## gas-phase reaction Pt(CO)3(NMe3) → Pt(CO)2(NMe3) + CO
ωB97M-V//PBE0-D3(BJ) results
remark: not checked against measurements
ΔGr at 298 K and 1 bar: 13 kJ/mol
ΔGr at 500 K and 1 bar: -21 kJ/mol